Computed values

OH-terminated amorphous SiO2 (4.1 OH nm⁻²), reaction [C2H3O2]* + Mo(cht)(CO)3 → [C2H3O2]Mo(cht)(CO)2* + CO (Mo(cht)(CO)3 = tricarbonyl(cycloheptatriene)molybdenum) at a full inhibitor layer of acetic acid (bound by AcOH + OH* → C2H3O2* + H2O; 3.4 per nm²), slab cell with a surface area of 1.45 nm² by ωB97M-V//r2SCAN+rVV10 (remark: not checked against measurements; an unconfirmed saddle; one patch of a glass that a learned potential made; the slab has a lower form) → transition-state energy (relative to the separated reactants) 0.74 eV, activation barrier (from the adsorbed state) 1.55 eV